Q: What does r²SCAN give for triclinic WAs2O7 (#1)?
A: The G is 39 GPa and the Young's modulus of elasticity is 101 GPa.

Task: estimate the r²SCAN result for cubic PbIr2S4 (#227).
Answer: G 17 GPa and Young's modulus of elasticity 48 GPa